First-principles data

MS-PBEl run on LiSr₂CuO₄ (P4/mmm) finished: formation energy = -1.92 eV per atom
HSE06+D3(BJ) run on Hf₂TaSe₃Te₃ (P3m1), under biaxial strain of -4.5% in the (0001) plane (remark: doubtful) finished: density of states within about 0.2 eV of the Fermi level = 0.370 states/eV per atom